Calculated properties

Calculations on the reaction MeSH → SMe* + H* (by S-H scission, opening one of the surface's Si-O bonds; MeSH = methanethiol) on amorphous SiO2 with 4.1 OH per nm² (1.45 nm² cell) with optB88-vdW//r2SCAN+rVV10 (remark: r2SCAN+rVV10 missed its lab check on barriers; a lower path may exist; one patch of a glass that a learned potential made; the slab has a lower form) yield an activation barrier relative to the adsorbed state of 1.78 eV and a saddle-point energy relative to the isolated reactants of 0.99 eV.